{"compound": "w-aluminum nitride", "system": "Pt on the Al site, charge -1, spin 1, about Cs symmetry, nucleus: N with 4 Al at 1.90 to 1.91 Å, 3.05 Å from the atom with the most spin", "method": "DD-PBE0 on HSE06 geometries", "remark": "the sign means little, as η is near 1", "quadrupole coupling eQVzz/h of ¹⁴N [MHz]": -0.13}